We ran DFT-PBEsol on Ga(Ge) in GeSiTiV [Pm, monoclinic] (1 in every 6, with -0.8% equibiaxial strain parallel to (010) in the ordered crystal's frame) and found that its DOS within ~0.4 eV of E_F is 0.692 states/eV per atom.